Calculated properties

Q: What does hybrid DFT (HSE06) give for Tb3HO4 (space group P-6m2) (remark: 4f levels left out)?
A: The calculated energy gap is 4.82 eV.

Task: estimate the DFT (r2SCAN) result for AgCr2Se3Br (space group Ima2).
Answer: maximum local magnetic moment 3.01 μB, μ_0M 0.44 T and energy of the lowest non-ferromagnetic order relative to the ferromagnetic state 37 meV per magnetic atom

Q: What does r2SCAN+rVV10 give for Cr2O3F3 (space group Fdd2)?
A: The maximum local magnetic moment is 1.48 μB, the μ_0M is 0.37 T and the energy of the lowest non-ferromagnetic order relative to the ferromagnetic state is 95 meV per magnetic atom.

Q: What does r2SCAN+rVV10 give for HgBO2 (space group C2/c)?
A: The formation energy is -1.71 eV per atom.